Simulation summary

## Au at an Ru site in a-Ru80P20, average over sites
DFT (r2SCAN) results
remark: this method missed its lab check; a learned potential made the glass; sites were chosen for an easy hop of the host's atom
ΔE_a vs Ru self-diffusion, vacancy hop (barrier difference − binding): -0.77 eV

## bilayer of α-In2Se3-type Ga2Te3 (fourfold side up) on α-In2Se3-type Ga2Te3 (fourfold side down) in AbBcA BcAaB stacking, bottom-up stacking notation, uppercase anions
rev-vdW-DF2 with spin-orbit coupling results
remark: not checked against measurements; rough, as the gap is nearly or fully closed; a layer's own planes slip at some shifts, so it may keep its form only by symmetry
E_VBM(Γ) − E_vac (top side): -4.454 eV
contribution of layer 1 from the bottom to the valence band maximum: 50 %
contribution of layer 2 from the bottom to the valence band maximum: 50 %
conduction band edge position E_c relative to the upper vacuum level, at 0.83 of the way from the zone center to M: -4.493 eV
fraction of the CBM state localized on layer 1 from the bottom: 50 %
fraction of the CBM state localized on layer 2 from the bottom: 50 %

## In-Ga-O in the amorphous phase (In:Ga at. ratio 1:2), O atom (bonded to 1 In and 2 Ga; 3.50 Å from the defect) at interstitial H (charge +1; as a hydroxyl; nearest metals Ga at 2.4 Å, In at 2.6 Å, In at 2.7 Å, In at 2.9 Å and Ga at 3.1 Å)
LAK on r2SCAN geometries results
remark: such values missed their lab check; a learned potential made the glass
¹⁷O QCC (C_Q): 3.71 MHz

## α-quartz GeO2 in P3121, Hf on Ge's site next to a vacancy of Ge, in its lowest form at each charge
DFT (r2SCAN) results
remark: the supercell may bias an open shell's anisotropy; depends on the cell's size; not checked against measurements
change in formation energy per unit tensile biaxial strain in the (001) plane for charge state -1 with the Fermi level at the valence band maximum: -52 meV/%
rate of change of the formation energy with uniaxial-stress tensile strain along [100], q = -1, Fermi energy at the valence band edge, lowest value over orientations: -113 meV/%
maximum strain derivative of the defect formation energy over orientations, uniaxial tension along [100], charge state -1, Fermi level at the VBM: 80 meV/%

## amorphous 1:3:6 indium-gallium-zinc oxide, O atom (neighbours Ga at 1.88 Å (which has 4 O), Zn at 2.06 Å (4 O), Zn at 2.09 Å (4 O), In at 2.17 Å (5 O); 2.38 Å from the defect) at an O vacancy (charge +2; the missing O was bonded to 1 Ga and 3 Zn; nearest metals Zn at 2.2 Å, Ga at 2.3 Å, Zn at 2.5 Å, Zn at 2.6 Å and Ga at 3.1 Å)
HSE06 ΔSCF on r2SCAN geometries results
remark: not checked against measurements; a learned potential made the glass; includes a lasting rearrangement of the glass; without the cell's charged background, about 0.2 eV higher per unit of positive charge
O 1s chemical shift in binding energy, referenced to the average of all O sites in the defect-free film: 0.57 eV

## interstitial H near the interface of Al2O3 on cation-terminated In0.5Ga0.5As(001), 4.4 Å into the amorphous Al2O3 from interface 1, the upper cation-terminated (001) face of In0.5Ga0.5As against Al2O3, bonded to 1 O at charge +1, bonded to 1 Al at charge -1
hybrid DFT (HSE06) results
remark: one site in one model; one charge is only metastable; not converged with the cell's size; its depth differs with its charge; this method missed its lab check
Fermi level position above the In0.5Ga0.5As VBM where the stable charge state changes between +1 and 0: 3.76 eV
E_c − E(+1/0), In0.5Ga0.5As: -3.24 eV
E(+1/0) − E_V, with E_V of amorphous Al2O3: 5.94 eV
E_CBM(a-Al2O3) − ε(+1/0): -0.50 eV
Fermi level position above the In0.5Ga0.5As VBM where the stable charge state changes between +1 and -1: 1.53 eV
E_c − E(+1/-1), In0.5Ga0.5As: -1.02 eV

## (111) face of bare rhodium, ordered monolayer of the phosphonic acid C11H26NO3P (R-PO(OH)2 → RPO3H* + ½ H2, R = 11-aminoundecyl), 4.6 molecules/nm², 2 per cell
optB88-vdW on rev-vdW-DF2 geometries results
remark: not checked against measurements
energy of reaction per attached molecule starting from the unfunctionalised substrate and the gas (negative if downhill): -2.95 eV

## the aqueous cleavage of the Nb-O bond of NbO(OH)2-ONbO(OH)2 (a cluster model of Nb2O5) by HF2⁻, 3 further explicit waters, etchant at 1 mol/L, a path on which the metal first binds the new group
ωB97M-V/C-PCM//B3LYP-D4 results
remark: this method missed its lab check; no saddle was found, so a constrained structure stands in for it; includes the metal's uptake of water; the metal may hold too few waters; forms with a further bridge, which can be much lower, were left out
TS3 free energy vs. free reactants (Nb-O bond rupture, 25 °C): -85.1 kJ/mol